crystal  case  functional  remark  result
dissociation of adsorbed CH3O into CH3* and O* on Si-terminated CoSi2(111)  -  RPBE//rev-vdW-DF2  -  activation barrier relative to the adsorbed reactant 1.89 eV
added Zn atom in a-Si3N4  defect charge 0, ensemble average over cells  DFT-r2SCAN  a learned potential made the glass; the guest binds to a flaw of the glass in some cells  Bader charge of Zn at the start of migration 0.90 e; total magnetic moment in the initial state of migration 0 Bohr magnetons; dNN(Zn) in the initial state of migration 1.95 Å; host strain energy at the start of the migration path 3.50 eV
coordination change in water from six-coordinate octahedral [TiF(OH)3(H2O)2] to five-coordinate trigonal bipyramidal [TiF(OH)3(H2O)] (both in the singlet state)  balanced with H2O(l)  ωB97M-V/SMD//B3LYP-D4 with 12 explicit outer waters and a learned potential's vibrations  not checked against measurements; unsure by about 10 kJ/mol  standard Gibbs free energy change at 25 °C 1.0 kJ mol⁻¹
reaction Al(N(CH3)2)3(g) + IrF6(g) + 3/2 H2(g) → IrAl(s) + 3 CH3NCH2(g) + 6 HF(g)  -  RPBE//rev-vdW-DF2  this method missed its lab check, putting depositions too far uphill  ΔEel for the reaction -4.30 eV; Gibbs reaction energy at 200 °C, all gases at 1 bar each -8.52 eV; Gibbs reaction energy at 300 °C, all gases at 1 bar each -9.36 eV; Gibbs reaction energy at 400 °C, all gases at 1 bar each -10.20 eV
SiO2/Si(001) (model 4)  mean line of the regular Si atoms inside the amorphous SiO2 in a stack  PBEsol on HSE06 geometries  one small model of the interface; the frozen core made Si's shifts 12% too large in test molecules  atom-to-atom standard deviation σ of the Si 2p chemical shift (initial state) 0.15 eV
amorphous SiO2 with 4.1 F atoms/nm²  C atom (in C3H6O; bonded to 3 H and C; C-C 1.51 Å) of reacted acetone (inserted into a surface Si-O bond), adsorbed at an areal density of 0.69/nm²  r²SCAN ΔSCF on r²SCAN+rVV10 geometries  its lab check passed, but had no case like this; one small patch, and a learned potential made the glass; the surface is metastable, as it has a lower form; other products may be lower  C 1s BE (vs. E_vac of the adsorbate-free surface, one-point calibration to experiment) 290.45 eV
reaction MoCp(CO)2(NO)(g) + 3/2 O2(g) → Mo(s) + HCN(g) + 6 CO(g) + 2 H2(g)  -  rev-vdW-DF2  this method missed its lab check, putting depositions too far uphill  ΔEel for the reaction 0.67 eV; Gibbs reaction energy at 200 °C, all gases at 1 bar each -4.65 eV; Gibbs reaction energy at 300 °C, all gases at 1 bar each -5.60 eV; Gibbs reaction energy at 400 °C, all gases at 1 bar each -6.56 eV
an isolated pair of neutral V and Ba atoms  lowest electronic state found, head-on collision, by centre-of-mass energy  scalar-relativistic MP2  not checked against measurements  r_min(E = 100 eV) 1.120 Å; r_min(E = 1000 eV) 0.616 Å; r_min(E = 3000 eV) 0.4384 Å
atomic O on the hydroxylated (001) face of monoclinic HfO2, 7.6 bridging OH per nm²  areal density of adsorbates: 0.95 nm⁻²  HSE06-D3//r²SCAN+rVV10  not checked against measurements  energy of adsorption, negative when adsorption is favorable -2.15 eV; E_ads (vs. ½ O2) 0.57 eV
Ba-doped polar orthorhombic HfO2 (Pca2₁) with Ba on 3.12% of cation sites and charge-compensating vacancies on 1.56% of O sites  single-domain (001) epitaxial film at +3% in-plane biaxial strain, single Hf31BaO63 SQS, 1 ∥ long axis, 3 ∥ polarization defined relative to the fluorite phase  DFT (LDA)  not checked against measurements  effective piezoelectric coefficient d33,f of a clamped film along the film normal -7.66 pm/V
alpha-alumina  Sn substitutional on Al (Sn_Al), best-case growth conditions for incorporation, μ_Sn = 0 eV and μ_Al = -4.06 eV with the elemental standard states as zero  r²SCAN with HSE06 band edges  not checked against measurements  formation energy in the +1 charge state with the Fermi level at the valence band maximum -2.22 eV; formation energy in the 0 charge state with the Fermi level at the valence band maximum 3.74 eV; formation energy in the -1 charge state with the Fermi level at the valence band maximum 9.59 eV; midgap formation energy 1.83 eV
the gas-phase reaction Zr(nBu)Cl3 → ZrHCl3 + C4H8  C4H8: 1-butene  CCSD(T)//PBE0-D3(BJ)  not checked against measurements; the saddle lies below the separated products  ΔH^‡(298 K), single step 107.7 kJ mol⁻¹